Simulation summary

Lu2Mn2O7 (Fd-3m) was studied in r2SCAN+U, where its rms displacement along one axis at 298 K (Lu) equals 0.076 Å, its rms displacement along one axis at 298 K (Mn) equals 0.050 Å and its rms displacement along one axis at 298 K (O) equals 0.067 Å.
Within r²SCAN, monoclinic TlV₅S₈ (No. 8) is found to have a rms displacement along one axis at 298 K (Tl) of 0.194 Å, a rms displacement along one axis at 298 K (V) of 0.082 Å and a rms displacement along one axis at 298 K (S) of 0.081 Å.
Within r²SCAN, cubic perovskite rubidium magnesium fluoride is found to have a rms displacement along one axis at 298 K (Rb) of 0.091 Å, a rms displacement along one axis at 298 K (Mg) of 0.076 Å and a rms displacement along one axis at 298 K (F) of 0.094 Å.
Within r²SCAN, Ti3AlC2 (P63/mmc) is found to have a rms displacement along one axis at 298 K (Ti) of 0.052 Å, a rms displacement along one axis at 298 K (Al) of 0.087 Å and a rms displacement along one axis at 298 K (C) of 0.059 Å.